formula & symmetry & system & experimental value & method & remark & work function Φ [eV] \\
\hline
potassium silver trifluoride (KAgF$_3$) & Pnma, #62 & (001) facet, 12.0 Å film & - & DFT-LDA & doubtful: the cells may differ in a second way, such as a distortion that only some of them made, so their differences needn't come from the stated change & 6.58 \\
Pd$_3$NiSb$_8$ & R-3, #148 & (0001) facet, 11.1 Å film & - & OFR2 & - & 4.43 \\
BaMnP & P4/nmm, #129 & (100) facet, 3.8 Å film & - & r²SCAN & - & 3.25 \\
tellurium (Te) & Pm-3m, #221 & (001) facet, 9.5 Å film & Te (phase not stated): work function 4.95 eV (listed as electronic, not thermal, work function) & GGA-PBEsol & doubtful & 4.43 \\
Ir$_5$Rh$_4$ & I4/mmm, #139 & (100) facet, 12.1 Å film & - & HISS & - & 4.44 \\
Ta$_4$SnC$_2$P & - & (11-20) thin film, about 8 Å thick (on the ordered crystal's own axes), with Si for the outermost Sn & - & r²SCAN & - & 4.23 \\
Zn$_2$In$_3$ & P4/mbm, #127 & (100) facet, 14.4 Å film & - & r²SCAN+SOC & - & 4.16 \\
NiSnSb & Pmn2$_1$, #31 & (100) facet, 10.3 Å film & - & HSE & - & 4.43 \\
Ti$_2$Ta & - & (10-11) thin film, about 9 Å thick, with Hf for the outermost Ti & - & WC & - & 4.49 \\
ZrTiSi & P4/nmm & (100) surface, 9.4 Å film & - & WC & - & 3.30 \\
LaZr$_8$ & I4/mmm, #139 & (001) facet, 9.0 Å film & - & TASK & - & 3.04 \\
Ba$_3$Pd$_2$Ge$_4$ & - & (110) thin film, about 8 Å thick (on the ordered crystal's own axes), with Pt for the outermost Pd & - & BEEF-vdW & - & 3.38 \\